r2SCAN run on Mo at the Σ5 (310)[001] symmetric tilt grain boundary in fcc Cu, substituting on the most compressed Cu site, one solute atom per 0.81 nm² (remark: this method missed its lab check) finished: solute segregation energy, referenced to a substitutional site in bulk Cu (negative values favour segregation) = 0.37 eV